Calculated properties

Calculations on P<sub>i</sub> migration in AlTi<sub>2</sub>C [P6<sub>3</sub>/mmc] with PBEsol on rescaled r2SCAN geometries (remark: not checked against measurements) yield a migration barrier for diffusion in three dimensions (without zero-point energy) of 5.31 eV and a migration barrier for diffusion in three dimensions (with zero-point energy from r2SCAN) of 5.30 eV.
With LDA, we obtain for anatase-phase TiO<sub>2</sub> in which 1 B and 1 Ta replace Ti atoms in a cell of 16 formula units (most stable of the configurations tested, unstressed, P1 space group, axes in the ideal anatase setting with a ≤ b) (remark: the same calculation in PBEsol on the r2SCAN+rVV10 structure missed its lab check) an optical permittivity along a of 6.37, an optical permittivity along b of 6.54 and an optical permittivity along c of 5.95.
Calculations on the reaction NiBr* + F* + HBr(g) → NiBr2* + HF(g) at a top Ni atom (originally bonded to 5 F) on (110) surface of NiF<sub>2</sub> (simulation cell with a 1.20 nm² cross-section parallel to the surface) with RPBE//r2SCAN+rVV10 (remark: not checked against measurements; a state may be metastable) yield a reaction energy of the ligand's uptake of -0.33 eV.
With DD-r2SCAN, we obtain for the Ca<sub>Hf</sub>–Cu<sub>i</sub> complex in monoclinic HfO<sub>2</sub> (global-minimum configuration found for each charge state) (remark: the supercell may bias an open shell's anisotropy; not checked against measurements) a slope of the formation energy with tensile biaxial strain in the (001) plane (charge 0) of -229 meV/% and a slope of the formation energy with tensile strain under uniaxial stress along [100] (charge 0) of -135 meV/%.
With ωB97M(2) with measured sublimation enthalpies and rev-vdW-DF2's formation energy of the solid, we obtain for the conversion of 5 gaseous Mo(C<sub>6</sub>H<sub>6</sub>)<sub>2</sub> and one gaseous Si<sub>3</sub>H<sub>8</sub> into solid Mo<sub>5</sub>Si<sub>3</sub>, 10 gaseous C<sub>6</sub>H<sub>6</sub> and 4 gaseous H<sub>2</sub> (remark: the same calculation in ωB97M-V missed its lab check) a reaction enthalpy at 298 K of -10.36 eV.
Calculations on a BaTiO<sub>3</sub>-based perovskite alloy with 6 La on the Ba sublattice and 6 Al on the Ti sublattice per 8 formula units (one quasi-random cell, stress-free, space group Ama2, pseudocubic axes a ≤ b ≤ c) with r2SCAN+rVV10 (remark: not checked against measurements; includes local shifts around the defects) yield a mean polar displacement of Ti along a of 0.000 Å, a mean polar displacement of Ti along b of 0.006 Å, a mean polar displacement of Ti along c of 0.006 Å and an ionic polarization from formal charges of 0.8 μC/cm².
With RPBE//r2SCAN+rVV10, we obtain for the etch step (*N)2(*NH)SiH + H2O(g) → (*N)2(*NH)Si(OH) + H2(g) (H2O replacing H) on β-Si<sub>3</sub>N<sub>4</sub>(0001) surface with 6.0 Si-H and 6.0 NH groups per nm² (computational cell spanning 1.50 nm² in the surface plane) (remark: not checked against measurements) an adsorption energy before reaction (negative if bound) of 0.04 eV, a reaction energy (from the separated reactants to the separated products) of -0.72 eV, a reaction energy (from the separated reactants to the separated products, at the best site found) of -0.84 eV, a reaction energy (from the separated reactants to the adsorbed products, before desorption) of -0.71 eV and a desorption energy of the gaseous product of -0.01 eV.
With rev-vdW-DF2//r2SCAN+rVV10, we obtain for the reaction NH2(g) + H* → NH3(g) (abstraction by a radical) at a surface C atom on H-covered diamond(111) (0.88 nm² cell) (remark: not checked against measurements) an adsorption energy before reaction (negative if bound) of -0.23 eV, a reaction energy (from the separated reactants to the separated products) of -0.48 eV, a reaction energy (from the separated reactants to the adsorbed products, before desorption) of -0.70 eV and a desorption energy of the gaseous product of 0.22 eV.